First-principles data

ordered Mg₀.₇₅Cd₀.₂₅Te (No. 215), anion: Te by r²SCAN+rVV10 → ΔE_hydrolysis (to H₂Te) -0.59 eV per H₂O